First-principles data

GGA-PBEsol gives CsWBr6 (R-3m) (+3% biaxial strain in the (0001) plane) a D(E) averaged from about 0.2 eV below to about 0.2 eV above EF of 1.295 states/eV per atom, an E_strain of 3.540 meV/atom and an avg. in-plane stress (+ = tension) of 0.445 GPa.

mBEEF gives Al4Pb (I4/m) a D(E) averaged from about 0.2 eV below to about 0.2 eV above EF of 0.427 states/eV per atom.

r2SCAN+D3(BJ) predicts that 1T-NbSe2 (P-3m1) has a D(E) averaged from about 0.2 eV below to about 0.2 eV above EF of 0.599 states/eV per atom and an average vF of 4.556 10⁵ m/s.

r²SCAN predicts that ordered LaAl0.25Ga0.75 (Cm) has a D(E) averaged from about 0.2 eV below to about 0.2 eV above EF of 0.780 states/eV per atom.

v2-sregTM predicts that L1₂-ordered AgPt3 (remark: doubtful) has a D(E) averaged from about 0.2 eV below to about 0.2 eV above EF of 0.920 states/eV per atom.

HSE gives NiFeHf4 (P4/mmm) a D(E) averaged from about 0.2 eV below to about 0.2 eV above EF of 0.747 states/eV per atom.

r²SCAN predicts that Ga3CuPd2Mg3 (P-62m) has a D(E) averaged from about 0.2 eV below to about 0.2 eV above EF of 0.338 states/eV per atom.

GGA-PBEsol predicts that CuAgO2 (C2/m) has a D(E) averaged from about 0.2 eV below to about 0.2 eV above EF of 0.347 states/eV per atom, an average vF of 2.220 10⁵ m/s, a direction-averaged Drude plasma frequency of 2.098 eV and a direction-averaged resistivity scaling figure of merit (ρ0λ) of 30.26 10⁻¹⁶ Ω m².

r2SCAN+rVV10 gives Ga2PtLi (Fm-3m) a D(E) averaged from about 0.2 eV below to about 0.2 eV above EF of 0.222 states/eV per atom and an average vF of 11.06 10⁵ m/s.

SCAN+rVV10 gives CuPdRhTi (Pmmm) (on the lattice of ZrRhPdCu) a D(E) averaged from about 0.2 eV below to about 0.2 eV above EF of 0.281 states/eV per atom and an average vF of 3.121 10⁵ m/s.

r2SCAN+SOC gives Hf4AlN4 (I4/m) a D(E) averaged from about 0.2 eV below to about 0.2 eV above EF of 0.419 states/eV per atom.

GGA-PBEsol predicts that C54 TiGe2 (Fddd) (+1% biaxial strain in the (001) plane, other dimensions held) has a D(E) averaged from about 0.2 eV below to about 0.2 eV above EF of 0.361 states/eV per atom, an E_strain of 2.488 meV/atom and an avg. in-plane stress (+ = tension) of 2.550 GPa.

HSEsol gives ReIr5 (Cmmm) (-1.5% biaxial strain in the (001) plane) a D(E) averaged from about 0.2 eV below to about 0.2 eV above EF of 0.547 states/eV per atom, an E_strain of 15.50 meV/atom and an avg. in-plane stress (+ = tension) of -12.38 GPa.

DFT-LDA gives IrMo (P4/mmm) (on the lattice of VIr) a D(E) averaged from about 0.2 eV below to about 0.2 eV above EF of 0.460 states/eV per atom and an average vF of 7.856 10⁵ m/s.

GGA-PBEsol gives TiMo2Si2C5 (R3m) (+1% biaxial strain in the (0001) plane) a D(E) averaged from about 0.2 eV below to about 0.2 eV above EF of 0.411 states/eV per atom, an E_strain of 2.595 meV/atom and an avg. in-plane stress (+ = tension) of 3.585 GPa.

GGA-PBEsol predicts that CsCl-type RuSi (Pm-3m) (-1.2% uniaxial strain along [111]) has a D(E) averaged from about 0.2 eV below to about 0.2 eV above EF of 0.111 states/eV per atom, an E_strain of 1.322 meV/atom and an axial stress under uniaxial loading (tensile positive) of -2.976 GPa.